First-principles data

compound; space group; case; theory; remark; result
K2CoV2O7; P-421m; -; r²SCAN+U; -; "density 2.92 g/cm³; energy above competing phases -29 meV/atom"
hexagonal MgCdInAsSe2; P63mc, no. 186; -; TASK; -; calculated excess of the least direct gap over the band gap in TASK 0.00 eV
tetragonal Al2CO (aluminium monoxycarbide); I-42d, no. 122; -; r²SCAN; -; "shear modulus 89 GPa; Young's modulus 227 GPa"
tetragonal Mg2HgCdS4; I-42m, no. 121; -; HSE; -; net moment 0.0 μB per atom
tetragonal Li2In3Ge3; I-4m2, no. 119; -; GGA-PBEsol; -; net moment 0.0 μB per atom
hafnium nickel stannide half-Heusler; -; gap: HSE06, wavelength: 365, period: 100, width: 30, height: 150; an index that was given by hand; with an index that was given by hand; "wire-grid transmittance at 365 nm 58 %; film's refractive index n at 365 nm 4.02; film's extinction coefficient k at 365 nm 2.49"
monoclinic FeAl2V3O12; C2/m, no. 12; -; r²SCAN+U; -; lowest optical vibration at Γ 113 cm⁻¹
hexagonal Rh3InBi2; P-6c2, no. 188; -; rev-vdW-DF2; -; energy of formation -0.1 eV per atom
rhombohedral YOF; R-3m; temperature: 300; r²SCAN; -; lattice thermal conductivity along c at 300 K by the Boltzmann equation in r2SCAN 5.84 W/(m K)
Ti3TaFe2NiIrAs4; Pmm2; -; HSE; -; calculated band gap 1.1 eV
tetragonal YCu2Si2 (112); I4/mmm, no. 139; -; r²SCAN; -; surface energy 1.5 J/m²
triclinic Sc7Ti2TaN10; P-1, no. 2; -; r²SCAN, for the best-conducting or the mean polarisation; -; energy of the lowest plasmon for the best-conducting or the mean polarisation 1.98 eV